DFT results

crystal & symmetry & case & method & result \\
\hline
Ga$_3$P$_2$As & No. 9 & (010) facet, 11.7 Å thin film & HSE06 & computed smallest direct gap 2.300 eV \\
Al & No. 139 & - & r2SCAN & lattice constant a 2.797 Å; lattice constant c 4.055 Å \\